According to HSE06 on r2SCAN geometries, an In atom (with a share of the trapped electrons; neighbours O at 2.09, 2.14, 2.15 and 2.44 Å; nearest metal In at 2.86 Å; 2.17 Å from the defect) at an O vacancy (charge 0; the missing O was bonded to 2 In and 1 Ga; nearest metals In at 1.0 Å, In at 2.2 Å, Ga at 2.9 Å, Ga at 3.4 Å and Zn at 3.7 Å) in InGaZnO$_{4}$ (amorphous, quench rate = 270 K/ps) (remark: such values missed their lab check, which had only other elements; a learned potential made the glass; the structure isn't a minimum in HSE06) has a ¹¹⁵In nuclear quadrupole coupling constant (C_Q) of -195 MHz and an electric field gradient asymmetry parameter of 0.68.